Q: What does PBEsol give for SnGe₆Pb [Pm, monoclinic] (+2% (100) biaxial strain)?
A: The N(E) within ~0.2 eV of EF is 0.125 states/eV per atom.

Task: estimate the PBEsol result for SnGe₄Se₅ [Cm, monoclinic] (-2% (001) biaxial strain).
Answer: lattice constant a 6.749 Å, lattice parameter b 19.53 Å, cell parameter along the c axis 4.069 Å, ρ 5.951 g/cm³, mean nearest-neighbour distance 2.655 Å and shortest Se–X distance (X in the first shell) 2.637 Å

Task: estimate the LAK result for pyrochlore Y2Ge2O7 [Fd-3m] (+2.4% uniaxial strain along [111], other dimensions held).
Answer: harmonic mean of the directional hole effective masses 1.669 m₀

Task: estimate the PBE result for CdSc₂S₄ [P1, triclinic].
Answer: electron effective mass m* 1.98 m₀